First-principles data

[GGA-PBEsol] GdVO3 [Pnma] (remark: not the ground state): v_L (polycrystal) = 6.247 km/s, polycrystalline transverse sound velocity = 3.152 km/s, Debye characteristic temperature from elastic data = 471.1 K
[GGA-PBEsol] TiCu2Ni3 [Imm2, No. 44]: v_L (polycrystal) = 6.098 km/s, polycrystalline transverse sound velocity = 3.230 km/s, Debye characteristic temperature from elastic data = 473.7 K
[r²SCAN] Hf2TiCrC4 [C2/m]: v_L (polycrystal) = 7.028 km/s, polycrystalline transverse sound velocity = 4.254 km/s, Debye characteristic temperature from elastic data = 629.4 K
[GGA-PBEsol] RuIr2Co [P4/mmm, No. 123]: v_L (polycrystal) = 5.923 km/s, polycrystalline transverse sound velocity = 3.490 km/s, Debye characteristic temperature from elastic data = 490.0 K